## wurtz-stannite Cu2MgSiSe4, calculated at 300 K
r2SCAN results
phonon frequency below which 50% of the heat is carried: 30 cm-1
phonon frequency below which 90% of the heat is carried: 66 cm-1

## orthorhombic Pd5Al3 [Pbam, orthorhombic], calculated at 300 K
r2SCAN results
phonon frequency below which 50% of the heat is carried: 64 cm-1
phonon frequency below which 90% of the heat is carried: 140 cm-1

## monoclinic Ni3PtSi4 [P21/m, monoclinic], calculated at 600 K
r2SCAN results
phonon frequency below which 50% of the heat is carried: 56 cm-1
phonon frequency below which 90% of the heat is carried: 135 cm-1

## trigonal DyCrTeO6 [P-31c, trigonal], calculated at 300 K
r2SCAN+U results
phonon frequency below which 50% of the heat is carried: 71 cm-1
phonon frequency below which 90% of the heat is carried: 238 cm-1